Computed values

## amorphous InGaZnO4 (cooled at 3 K/ps), O atom (bonded to 3 In and 1 Zn; 3.47 Å from the defect) at interstitial H (charge +1; as a hydroxyl; nearest metals Zn at 2.5 Å, In at 2.6 Å, Ga at 2.9 Å, Zn at 2.9 Å and Zn at 3.1 Å)
LAK on r2SCAN geometries results
remark: such values missed their lab check; a learned potential made the glass; includes a lasting rearrangement of the glass
NQCC C_Q for ¹⁷O: -2.97 MHz